Computed values

With DD-r²SCAN, we obtain for a pair made of indium at the hafnium position and the oxygen vacancy in m-hafnium oxide (on the O site with 3 Hf neighbours at a mean 2.08 Å, net spin 0 μB at charge +1 and 1 μB at charge 0) (remark: one charge is never the lowest (negative U)) a ΔQ (+1/0) of 4.38 amu^½ Å and a largest atomic displacement between the +1 and 0 charge states of 0.31 angstrom.

With DD-r²SCAN, we obtain for a pair made of boron at the silicon position and interstitial hydrogen in alpha-quartz silica [P3221] (net spin 1 μB at charge +1 and 0 μB at charge 0) a ΔQ (+1/0) of 4.90 amu^½ Å and a largest atomic displacement between the +1 and 0 charge states of 0.69 angstrom.

With DD-r²SCAN, we obtain for manganese at the gallium position in InGaZnO4 (IGZO) [P2/m] (with its cations ordered, net spin 4 μB at charge 0 and 5 μB at charge -1) a ΔQ (0/-1) of 2.67 amu^½ Å and a largest atomic displacement between the 0 and -1 charge states of 0.25 angstrom.

With HSE06, we obtain for V_N defect in the interface region of Si3N4 on Si(111) (5.1 Å into the amorphous Si3N4 from interface 2, at a site bonded to 3 Si) (remark: one site in one model; one charge is only metastable; not converged with the cell's size; this method missed its lab check; includes rebonding) a ΔQ (+1/-1) of 8.0 amu^½ Å.

With DD-r²SCAN, we obtain for a pair made of a silicon-on-nitrogen antisite defect and the nitrogen vacancy in β-silicon nitride (on the N site with 3 Si neighbours at a mean 1.73 Å and the N site with 3 Si neighbours at a mean 1.74 Å, net spin 0 μB at charge +2 and 1 μB at charge +1, in a metastable form at charge +2) a ΔQ (+2/+1) of 2.15 amu^½ Å and a largest atomic displacement between the +2 and +1 charge states of 0.28 angstrom.

Calculations on Ni on Ge's site in diamond-cubic Ge [Fd-3m] (net spin 2 μB at charge 0 and 1 μB at charge -1) with HISS (remark: the spin is unsure) yield a ΔQ (0/-1) of 2.69 amu^½ Å and a largest atomic displacement between the 0 and -1 charge states of 0.12 angstrom.

With DD-r²SCAN, we obtain for interstitial Fe in diamond cubic Si [Fd-3m] (net spin 3 μB at charge +1 and 2 μB at charge 0) (remark: this level is far from its measurements) a ΔQ (+1/0) of 1.11 amu^½ Å and a largest atomic displacement between the +1 and 0 charge states of 0.10 angstrom.

With HISS, we obtain for interstitial rhodium in hexagonal gallium nitride (net spin 0 μB at charge +3 and 1 μB at charge +2) a ΔQ (+3/+2) of 2.10 amu^½ Å and a largest atomic displacement between the +3 and +2 charge states of 0.18 angstrom.